First-principles data

crystal & symmetry & system & method & remark & result \\
\hline
TiVO$_{4}$ & #109 & - & SevenNet-l3i5 (machine-learned potential) & - & incompressibility 223 GPa \\
Sc$_{4}$Te$_{4}$Se (110) surface & #12 & 7.5 Å film & DFT-LDA & - & density of states within about 0.2 eV of the Fermi energy 0.687 states/eV per atom \\
Sr$_{2}$NiCuP$_{2}$ (11$\bar{2}$0) surface & #187 & 4.0 Å film & r2SCAN meta-GGA & - & computed band gap 0.00 eV \\
Zr3MoRu2Si3 & Cm & neutral Si vacancy (next to 1 Mo, 2 Ru and 6 Zr), 27-atom cell & MVS & - & density of states within about 0.4 eV of the Fermi energy 0.522 states/eV per atom \\
TiMo$_{3}$ & #225 & scandium atom occupying a titanium lattice site (Sc$_{Ti}$), 1 in 8 & AM05 & - & density of states within about 0.4 eV of the Fermi energy 0.850 states/eV per atom \\
γ-WO$_{3}$ & - & zirconium atom occupying a tungsten lattice site (Zr$_{W}$) (site 2 of 2), 1 in 8 & DFT (PBEsol) & doubtful: the moment doesn't fit the electron count, so bands are partly filled on this k-mesh & net spin magnetisation per cell 1.333 μB; maximum spin magnetic moment on a single atom 0.119 μB \\
Ti$_{5}$P$_{3}$ & #193 & - & optPBE-vdW & - & density of states within about 0.4 eV of the Fermi energy 0.871 states/eV per atom \\
TaAl & #194 & neutral tantalum-on-aluminum antisite defect (Ta$_{Al}$), 36-atom cell & r2SCAN meta-GGA & - & density of states within about 0.4 eV of the Fermi energy 0.489 states/eV per atom \\
Ti$_{3}$AgCu$_{4}$ & #25 & gold atom occupying a silver lattice site (Au$_{Ag}$), 1 in 4 & SevenNet-l3i5 (machine-learned potential) & - & substitution energy -0.68 eV \\
Ni$_{6}$BSi$_{2}$ & #157 & neutral vacancy on the silicon sublattice (V$_{Si}$), 27-atom cell & HSE12 & - & density of states within about 0.4 eV of the Fermi energy 0.341 states/eV per atom \\
ZrTiSn$_{2}$S$_{8}$ & #10 & antimony atom occupying a sulfur lattice site (Sb$_{S}$) (next to 2 Sn and 1 Zr), 1 in 16 & HSE06+D3(BJ) & - & substitution energy 2.36 eV \\
Rh$_{2}$Sb & #62 & neutral vacancy on the antimony sublattice (V$_{Sb}$), 24-atom cell & DFT (PBEsol) & - & density of states within about 0.4 eV of the Fermi energy 0.835 states/eV per atom \\
FeIr$_{2}$Pd & #160 & - & MACE-MPA-0 (machine-learned potential) & - & incompressibility 260 GPa \\
BaAu$_{2}$VSe$_{4}$ (010) surface & #23 & 7.8 Å film & DFT (PBEsol) & - & net magnetization 0.12 μB/atom \\
Ca2MgS3 & P-3m1 & Se substituting for S (next to 6 Ca), 1 in 12 & HSE06 hybrid DFT & - & computed widest band gap in the vicinity of the Fermi level 3.535 eV; computed E$_{LUMO}$ − E$_{HOMO}$ 3.535 eV \\
FrAgSnF6 & P312 & - & r2SCAN meta-GGA & - & G$_{Hill}$ 4.68 GPa; Hill-averaged Young's modulus 13.10 GPa; elastic tensor component C$_{11}$ 35.41 GPa; elastic tensor component C$_{12}$ 29.71 GPa; elastic tensor component C$_{13}$ 15.20 GPa; elastic tensor component C$_{33}$ 22.13 GPa \\